Calculated properties

Formula & Symmetry & System & Method & Remark & Result \\
\hline
ordered Ge₀.₅Si₀.₅O₂ & Cc & biaxial ε∥ = +2%, (100) plane & DFT-r2SCAN & doubtful & hole mass (harmonic mean over directions) 8.685 m_e \\
lithium niobate-type MgTiO₃ & - & - & DFT-PBEsol & - & hole mass (harmonic mean over directions) 1.820 m_e; shear modulus (Hill average) 83.90 GPa; Young's modulus (Hill average) 216.3 GPa; elastic constant C11 318.4 GPa; elastic constant C12 128.4 GPa \\